Computed values

RPBE ΔSCF on r2SCAN+rVV10 geometries run on bare W(110), surface W atom (bonded to 10 W, and to Sn of the adsorbate; level with the adsorbate-free surface's top heavy atom) beside reacted Sn(NMe2)4 (split into C4H12N2Sn (on W) and 2 × C2H6N (on W)), coverage 0.88 per nm² (remark: its lab check passed, but had no case like this; other products may be lower) finished: W 4f7/2 core-level binding energy relative to E_F (calibrated against one experimental peak) = 31.05 eV, ΔBE(W 4f7/2) vs. the substrate peak = -0.34 eV